Simulation summary

According to r2SCAN meta-GGA, Pt₃Ca₂O₈ [C2/m] has a root mean square displacement (RMSD) of O along the crystallographic a axis at 298 K of 0.085 Å, a u_rms(O) along b at 298 K of 0.078 Å and an rms vibrational amplitude of oxygen in the c direction at 298 K of 0.083 Å.
At the r2SCAN meta-GGA level, HfAg₂F₆ [P-62m] (at a temperature of 300 K) shows a median group velocity of heat-carrying phonons along the direction of lowest thermal conductivity of 1.3 km s⁻¹ and a median phonon scattering time for heat-carrying modes in the direction of poorest heat conduction of 4.4 ps.
At the r2SCAN meta-GGA level, KEr(SO4)2 [P21/c] shows a single-axis rms displacement u_rms (K, 298 K) of 0.152 Å, a single-axis rms displacement u_rms (Er, 298 K) of 0.079 Å, a single-axis rms displacement u_rms (S, 298 K) of 0.079 Å and a single-axis rms displacement u_rms (O, 298 K) of 0.111 Å.
At the r2SCAN+SOC level, p-type conduction in plumboselite (Pb₃O₅Se) [Cmc2₁] shows a S at carrier concentration 1e+18 cm⁻³ and T = 900 K of 757 uV/K, a S at carrier concentration 1e+19 cm⁻³ and T = 900 K of 558 uV/K, a S at carrier concentration 1e+20 cm⁻³ and T = 900 K of 361 uV/K and a S at carrier concentration 1e+21 cm⁻³ and T = 900 K of 168 uV/K.
According to r2SCAN and PBEsol+U, TaCrBa₂S₆ [R-3m] (remark: has imaginary modes) has an optical permittivity ε_opt of 10.8, an index of refraction of 3.29, a birefringence of 0.269, a sub-bandgap reflectance of 0.285, an α_e of 42.2 Å³ per formula unit and a highest LO frequency of the IR-active modes of 404 cm-1.
At the r2SCAN+SOC level, p-type conduction in Sn₂CdMgAs₄ [I-4] (remark: The undoped crystal's own electrons and holes change the coefficient by 10 μV/K or more up to 10¹⁸ per cm³ at 600 K and up to 10¹⁹ at 900 K, and the second set's often at heavier doping and lower temperature too. Those values, of which some even have their sign reversed, hang on the gap, and on giving electrons and holes the same relaxation time. r2SCAN usually makes a gap too narrow. HSE06 gives these bands a gap of 0.80 eV) shows a S at carrier concentration 1e+18 cm⁻³ and T = 300 K of 448 uV/K, a S at carrier concentration 1e+19 cm⁻³ and T = 300 K of 264 uV/K, a S at carrier concentration 1e+20 cm⁻³ and T = 300 K of 120 uV/K and a S at carrier concentration 1e+21 cm⁻³ and T = 300 K of 47 uV/K.
At the r2SCAN meta-GGA level, MgZn3O4 [Pmn21] shows a pressure coefficient of the highest-frequency mode of 6.0 cm-1/GPa, a Grüneisen parameter of the highest-frequency mode of 1.52, a lowest mode Grüneisen parameter γ_i, excluding modes below 50 cm-1 of -1.6 and a B_0 of 143 GPa.
At the HSE06+SOC level, p-type conduction in alpha-zinc(II) sulfate shows a S at carrier concentration 1e+18 cm⁻³ and T = 900 K of 806 uV/K, a S at carrier concentration 1e+19 cm⁻³ and T = 900 K of 608 uV/K, a S at carrier concentration 1e+20 cm⁻³ and T = 900 K of 409 uV/K and a S at carrier concentration 1e+21 cm⁻³ and T = 900 K of 213 uV/K.
At the r2SCAN+U level, Sr3NiPtO6 [R-3c] (at 300 K) shows a lattice thermal conductivity of 3.1 W m⁻¹ K⁻¹, a lattice thermal conductivity κ_pure of isotopically pure material of 3.2 W m⁻¹ K⁻¹, a lattice thermal conductivity of a polycrystal with 100 nm grains of 2.5 W m⁻¹ K⁻¹, a lattice thermal diffusivity of 1.2 mm²/s, a volumetric heat capacity at constant volume of 2.55 MJ/(m³ K) and a heat-capacity-weighted anharmonic linewidth (% of frequency) of 4.4.
According to PBEsol+SOC, InAu₂Pd₅ [I4/mmm] has a temperature coefficient of resistivity at 300 K of 0.35 % per K, an electrical resistivity at 77 K of 1.9 micro-ohm cm, a 8 nm wire resistivity at 300 K along the best of three axes of 32 micro-ohm cm, a current-weighted carrier mean free path ℓ (300 K) of 22 nm, a Drude relaxation time at 300 K of 34 fs and an electronic thermal conductivity κ_e at 300 K estimated using the Wiedemann-Franz law of 72 W m⁻¹ K⁻¹.
According to r2SCAN meta-GGA, TmNaS₂ [R-3m] (remark: without LO-TO splitting) has a top zone-centre optical mode of 288 cm-1.
According to r2SCAN+rVV10, K₃OCl [Pnma] (remark: without LO-TO splitting) has a top zone-centre optical mode of 340 cm-1.
According to r2SCAN meta-GGA, CrP₂O₈ [C2/c] (at a temperature of 600 K) has a median mean free path of heat-carrying phonons of 6.7 nm, a thermal-conductivity-weighted median phonon group velocity of 3.2 km s⁻¹ and a thermal-conductivity-weighted median phonon lifetime of 1.9 ps.
According to r2SCAN+rVV10, SnAlCuSe₄ [I-4] (at a temperature of 300 K) has a frequency below which phonons contribute 50% of κ_L of 33 cm-1 and a frequency below which phonons contribute 90% of κ_L of 59 cm-1.
At the r2SCAN meta-GGA level, the Mg 2p level in orthorhombic magnesium germanium nitride (reference: magnesium, in space group 194) shows a binding energy relative to the valence band maximum of 47.85 eV, a core-electron binding energy shift (ΔCEBE) of -1.65 eV, an initial-state term of the binding energy shift ΔE_B of -3.36 eV and a screening correction to the initial-state core-level shift of 1.71 eV.
According to r2SCAN meta-GGA, Rh₂CaO₄ [Pnma] has a distance between the nearest rhodium and oxygen atoms of 2.03 Å and a distance between the nearest calcium and oxygen atoms of 2.37 Å.